DFT results

[HSEsol] ordered PtS0.5Se1.5 (space group Cm), free-standing 2D crystal, 1L nanosheet (remark: doubtful: this k-mesh is coarse for a metal): ionization energy = 6.40 eV
[HSE12s] carbon nitride imide (HC2N3), (110) surface plane, 7.7 Å thin film: ionization energy = 7.60 eV
[r²SCAN] AcTlSe2(11-20) surface (space group R-3m), 11.3 Å thin film: ionization energy = 4.14 eV
[HSE] Sr2HfS4 (space group Pbam), (100) surface, 14.6 Å film: ionization energy = 5.73 eV